Calculated properties

Task: estimate the DFT-PBEsol result for Na3TaSe3Te [Cmc21].
Answer: hole mass (harmonic mean over directions) 0.598 m_e

Q: What does DFT-PBEsol give for TiSn3S7Se [R3m] (-2% uniaxial strain along [0001]) (remark: doubtful: the gap is so narrow that the bands may be inverted)?
A: The hole mass (harmonic mean over directions) is 0.822 m_e.

Q: What does SG4 give for LiCaLuF6 [P3] (+1.6% uniaxial strain along [1-100], other dimensions held) (remark: doubtful)?
A: The hole mass (harmonic mean over directions) is 8.893 m_e.

Task: estimate the DFT (LDA) result for SbCl5 [P63/mmc].
Answer: hole mass (harmonic mean over directions) 3.021 m_e

Task: estimate the rVV10 result for CSe₂ [P4₂/mnm, #136].
Answer: hole mass (harmonic mean over directions) 1.323 m_e

Q: What does DFT-PBEsol give for BaGaInO₄ [Imma, #74] (remark: doubtful)?
A: The hole mass (harmonic mean over directions) is 2.710 m_e.

Q: What does r2SCAN+D3(BJ) give for AsCl₂H₅ [Imm2, #44] (remark: doubtful)?
A: The hole mass (harmonic mean over directions) is 2.262 m_e.

Q: What does SCAN+rVV10 give for chrysene (C₁₈H₁₂) (at 1 GPa)?
A: The hole mass (harmonic mean over directions) is 1.746 m_e.